Calculated properties

When an O atom (bonded to 3 Ga and 1 Zn; 3.19 Å from the defect) at an O vacancy holding one H (charge -1; as H on metal; the missing O was bonded to 2 In and 1 Zn; nearest metals In at 2.0 Å, In at 2.1 Å, Zn at 2.4 Å, Ga at 2.8 Å and Ga at 2.9 Å) in am-InGaZnO<sub>4</sub> is calculated with LAK on r2SCAN geometries (remark: such values missed their lab check; a learned potential made the glass; metals trap two of the electrons, and in HSE06 such forms are almost never as stable as charge +1), the electric quadrupole coupling constant C_Q of the O-17 nucleus is 3.32 MHz.